Simulation summary

PBE+D3 gives PrPt (Pnma) an a-axis length of 7.322 Å, a b-axis lattice constant of 4.591 Å and a cell length c of 5.726 Å.